DFT results

According to ωB97M-V/C-PCM//B3LYP-D4, the NH3-assisted Ge-Si hydrolysis step in aqueous etching of SiGe (modeled by the GeH(SiH3)2-SiH3 cluster) (3 further explicit waters, etchant at 1 mol/L, direct path with no adduct) (remark: this method missed its lab check; ωB97M-V's barriers for Ge and SiGe are far above those from measured etch rates) has a ΔG‡ at 25 °C (maximum rise in G from the reactants or any prior minimum) of 182.9 kJ/mol and a log10 of the Eyring rate constant per bond (s⁻¹) at 25 °C and 1 M etchant of -19.3. According to r2SCAN-D4/SMD//B3LYP-D4, the aqueous oxidation of the Si-Si bond of SiF-Si across the dimer of a nine-atom cage cut from Si(100) and capped with H (a cluster model of silicon) by HO2⁻ (3 further explicit waters, etchant at 1 mol/L, multistep oxidation) (remark: this method missed its lab check; rough, as its top isn't a saddle) has a ΔG‡ at 25 °C (maximum rise in G from the reactants or any prior minimum) of 26.3 kJ/mol and a log10 of the Eyring rate constant per bond (s⁻¹) at 25 °C and 1 M etchant of 8.2. According to LC-ωPBE-D3(BJ)/SMD//B3LYP-D4, the aqueous cleavage of the Si-C bond of Si(OH)3-CH2F (a cluster model of a low-k film, as made or after a plasma) by HF (3 further explicit waters, etchant at 1 mol/L, an alternative to the lowest path found, associative path) (remark: this method missed its lab check) has a ΔG‡ at 25 °C (maximum rise in G from the reactants or any prior minimum) of 157.9 kJ/mol. According to ωB97M-V/SMD//B3LYP-D4, Si–O bond cleavage in Si(OH)2F-OSiH3 (a cluster model of SiO2) by H3PO4 in aqueous solution (4 further explicit waters, etchant at 1 mol/L, associative path) (remark: this method missed its lab check) has a ΔG‡ at 25 °C (maximum rise in G from the reactants or any prior minimum) of 63.7 kJ/mol, a log10 of the Eyring rate constant per bond (s⁻¹) at 25 °C and 1 M etchant of 1.6 and a common logarithm of the per-bond second-order rate constant k2 in L mol⁻¹ s⁻¹ (Eyring theory, 25 °C, infinite dilution) of 1.6. According to LC-ωPBE-D3(BJ)/SMD//B3LYP-D4, the aqueous cleavage of the Si-H bond of Si(GeH3)3-H (a cluster model of SiGe) by HF2⁻ with NH4⁺ (3 further explicit waters, etchant at 1 mol/L, its parts already together, associative path) (remark: this method missed its lab check) has a ΔG‡ at 25 °C (maximum rise in G from the reactants or any prior minimum) of 91.7 kJ/mol and a log10 of the Eyring rate constant per bond (s⁻¹) at 25 °C and 1 M preassociated etchant of -3.3. At the ωB97M-V/C-PCM//B3LYP-D4 level, the wet-etch reaction in which aqueous OH⁻ breaks the Si-Si bond of silicon modeled as a Si(SiH3)2(OH)-SiH3 cluster (6 further explicit waters, etchant at 1 mol/L, associative path) (remark: this method missed its lab check) shows a ΔG‡ at 25 °C (maximum rise in G from the reactants or any prior minimum) of 45.8 kJ/mol and a log10 of the Eyring rate constant per bond (s⁻¹) at 25 °C and 1 M etchant of 4.8. According to PBE0-D3(BJ)/SMD//B3LYP-D4, the aqueous cleavage of the Si-N bond of SiF3-NHSiH3 (a cluster model of silicon nitride) by OH⁻ (6 further explicit waters, etchant at 1 mol/L, an alternative to the lowest path found, associative path) (remark: this method missed its lab check; ωB97M-V's Si-N barriers are far below those from measured etch rates) has a ΔG‡ at 25 °C (maximum rise in G from the reactants or any prior minimum) of 52.0 kJ/mol. At the ωB97M-V/C-PCM//B3LYP-D4 level, Si–N bond cleavage in SiF3-N(CH3)SiH3 (a cluster model of SiCN) by HF together with H3O⁺ in aqueous solution (3 further explicit waters, etchant at 1 mol/L, its parts already together, an alternative to the lowest path found, associative path) (remark: this method missed its lab check; rough, as a constrained structure stands in for a saddle; ωB97M-V's Si-N barriers are far below those from measured etch rates) shows a ΔG‡ at 25 °C (maximum rise in G from the reactants or any prior minimum) of 68.0 kJ/mol. According to PBE0-D3(BJ)/SMD//B3LYP-D4, the aqueous cleavage of the Si-B bond of SiH2(OH)-BH3⁻ (a cluster model of boron-doped silicon) by HF2⁻ with NH4⁺ (3 further explicit waters, etchant at 1 mol/L, its parts already together, direct path with no adduct) (remark: this method missed its lab check) has a ΔG‡ at 25 °C (maximum rise in G from the reactants or any prior minimum) of 83.4 kJ/mol and a log10 of the Eyring rate constant per bond (s⁻¹) at 25 °C and 1 M preassociated etchant of -1.8. At the PBE0-D3(BJ)/SMD//B3LYP-D4 level, the reaction in water of the OH⁻ anion with the silicon nitride model compound Si(OH)3-NHSi(NH2)3 to break the Si–N bond (3 further explicit waters, etchant at 1 mol/L, associative path) (remark: this method missed its lab check; ωB97M-V's Si-N barriers are far below those from measured etch rates) shows a ΔG‡ at 25 °C (maximum rise in G from the reactants or any prior minimum) of 53.6 kJ/mol and a log10 of the Eyring rate constant per bond (s⁻¹) at 25 °C and 1 M etchant of 3.4. At the ωB97M-V/C-PCM//B3LYP-D4 level, the aqueous oxidation of the Ge-Ge bond of Ge(GeH3)2(OH)-GeH3 (a cluster model of germanium) by peracetic acid with HF (3 further explicit waters, etchant at 1 mol/L, its parts already together, multistep oxidation) (remark: this method missed its lab check; probably too high, as this functional overestimates saddles with a long O-O bond; ωB97M-V's barriers for Ge and SiGe are far above those from measured etch rates) shows a ΔG‡ at 25 °C (maximum rise in G from the reactants or any prior minimum) of 117.1 kJ/mol and a log10 of the Eyring rate constant per bond (s⁻¹) at 25 °C and 1 M preassociated etchant of -7.7. At the PBE0-D3(BJ)/SMD//B3LYP-D4 level, Si–N bond rupture upon HF attack on the silicon nitride model compound Si(NH2)3-NH2 in aqueous media (2 further explicit waters, etchant at 1 mol/L, associative path) (remark: this method missed its lab check; ωB97M-V's Si-N barriers are far below those from measured etch rates) shows a ΔG‡ at 25 °C (maximum rise in G from the reactants or any prior minimum) of 18.8 kJ/mol and a log10 of the Eyring rate constant per bond (s⁻¹) at 25 °C and 1 M etchant of 9.5. According to ωB97M-V/C-PCM//B3LYP-D4, the aqueous cleavage of the Si-O bond of Si(OH)3-OAl(OH)3⁻ (a cluster model of a silicate of Al) by F⁻ (3 further explicit waters, etchant at 1 mol/L, associative path) (remark: this method missed its lab check; continuum solvation is poor at so high a charge; the metal has fewer neighbors than in many solids, so may react far more easily than its film; the metal may hold too few waters; forms with a further bridge, which can be much lower, were left out) has a ΔG‡ at 25 °C (maximum rise in G from the reactants or any prior minimum) of 89.3 kJ/mol and a log10 of the Eyring rate constant per bond (s⁻¹) at 25 °C and 1 M etchant of -2.9. At the ωB97M-V/SMD//B3LYP-D4 level, the aqueous oxidation of the Ge-Ge bond of GeH2(GeH3)-GeH3 (a cluster model of germanium) by HO2⁻ (2 further explicit waters, etchant at 1 mol/L, one-step oxidation) (remark: this method missed its lab check; ωB97M-V's barriers for Ge and SiGe are far above those from measured etch rates) shows a ΔG‡ at 25 °C (maximum rise in G from the reactants or any prior minimum) of 121.8 kJ/mol, a log10 of the Eyring rate constant per bond (s⁻¹) at 25 °C and 1 M etchant of -8.6 and a common logarithm of the per-bond second-order rate constant k2 in L mol⁻¹ s⁻¹ (Eyring theory, 25 °C, infinite dilution) of -8.6. According to ωB97M-V/SMD//B3LYP-D4, the aqueous cleavage of the Si-O bond of Si(OH)3-OC2H5 (a cluster model of deposited SiO2) by HF (3 further explicit waters, etchant at 1 mol/L, associative path) (remark: this method missed its lab check) has a ΔG‡ at 25 °C (maximum rise in G from the reactants or any prior minimum) of 65.4 kJ/mol, a log10 of the Eyring rate constant per bond (s⁻¹) at 25 °C and 1 M etchant of 1.3 and a common logarithm of the per-bond second-order rate constant k2 in L mol⁻¹ s⁻¹ (Eyring theory, 25 °C, infinite dilution) of 1.3. According to ωB97M-V/C-PCM//B3LYP-D4, the aqueous cleavage of the Al-N bond of Al(OH)2(H2O)-NHAl(OH)2(H2O) (a cluster model of AlN) by oxalic acid (3 further explicit waters, etchant at 1 mol/L, a path on which the metal first binds the new group) (remark: this method missed its lab check; the metal has fewer neighbors than in many solids, so may react far more easily than its film; the metal may hold too few waters; ωB97M-V's barriers on metals are below measured ones; forms with a further bridge, which can be much lower, were left out) has a ΔG‡ at 25 °C (maximum rise in G from the reactants or any prior minimum) of 70.3 kJ/mol and a log10 of the Eyring rate constant per bond (s⁻¹) at 25 °C and 1 M etchant of 0.5.